DFT results

Crystal & Space group & Case & Functional & Result \\
\hline
cubic Laves phase LaRh$_{2}$ & - & - & PBEsol+DMFT & largest screened d-shell local moment in the paramagnetic phase 0.060 μ_B; maximum instantaneous local moment of a d shell 1.251 μ_B \\
TaVN & P3m1 & $\mathrm{Bi_{Ta}}$, 1 out of 9 & PBEsol+DMFT & largest screened d-shell local moment in the paramagnetic phase 0.288 μ_B; maximum instantaneous local moment of a d shell 1.840 μ_B \\
L12 TaCo3 & Pm-3m & Al substituting for Co, 1 in 24 & PBEsol+DMFT & largest screened d-shell local moment in the paramagnetic phase 0.267 μ_B; maximum instantaneous local moment of a d shell 1.449 μ_B \\
D019 WCo$_{3}$ & - & $\mathrm{Mn_{W}}$, 1 out of 6 & PBEsol+DMFT & largest screened d-shell local moment in the paramagnetic phase 1.963 μ_B; maximum instantaneous local moment of a d shell 2.717 μ_B \\
Mn$_{3}$B$_{4}$ & C2/m & - & PBEsol+DMFT & largest screened d-shell local moment in the paramagnetic phase 1.514 μ_B; maximum instantaneous local moment of a d shell 2.358 μ_B; quasiparticle mass renormalization 3.903 \\
L10 NiPt & - & - & PBEsol+DMFT & largest screened d-shell local moment in the paramagnetic phase 0.326 μ_B; maximum instantaneous local moment of a d shell 1.065 μ_B \\
CoPt3 & Pmmm & (110) surface, 6.6 Å film & PBEsol+DMFT & largest screened d-shell local moment in the paramagnetic phase 1.777 μ_B; maximum instantaneous local moment of a d shell 1.998 μ_B \\
Hf$_{4}$FeNiAs$_{2}$ & Pm & - & PBEsol+DMFT & largest screened d-shell local moment in the paramagnetic phase 0.293 μ_B; maximum instantaneous local moment of a d shell 1.752 μ_B; quasiparticle mass renormalization 1.148 \\
Cr3Si & Pm-3n & Fe substituting for Si, 25% Fe & PBEsol+DMFT & largest screened d-shell local moment in the paramagnetic phase 1.054 μ_B; maximum instantaneous local moment of a d shell 2.061 μ_B \\
WRu & Pmma & - & PBEsol+DMFT & largest screened d-shell local moment in the paramagnetic phase 0.074 μ_B; maximum instantaneous local moment of a d shell 1.523 μ_B; quasiparticle mass renormalization 1.072 \\
PdNi$_{5}$Se$_{8}$ & I-4m2 & - & PBEsol+DMFT & largest screened d-shell local moment in the paramagnetic phase 0.124 μ_B; maximum instantaneous local moment of a d shell 1.090 μ_B \\
Fe$_{5}$Pt$_{4}$Pd & P2/m & - & PBEsol+DMFT & largest screened d-shell local moment in the paramagnetic phase 2.646 μ_B; maximum instantaneous local moment of a d shell 2.848 μ_B \\
BaCoO$_{3}$ & R-3m & - & PBEsol+DMFT & largest screened d-shell local moment in the paramagnetic phase 0.997 μ_B; maximum instantaneous local moment of a d shell 1.627 μ_B \\
Co$_{2}$Ni$_{7}$ & P-31m & (11-20) surface plane, 4.2-Å-thick slab & PBEsol+DMFT & largest screened d-shell local moment in the paramagnetic phase 1.366 μ_B; maximum instantaneous local moment of a d shell 1.786 μ_B; quasiparticle mass renormalization 3.457 \\
HfTiSi & P31m & - & PBEsol+DMFT & largest screened d-shell local moment in the paramagnetic phase 0.108 μ_B; maximum instantaneous local moment of a d shell 1.628 μ_B \\
Ti$_{4}$CoIr$_{3}$ & Cmmm & - & PBEsol+DMFT & largest screened d-shell local moment in the paramagnetic phase 1.216 μ_B; maximum instantaneous local moment of a d shell 1.678 μ_B \\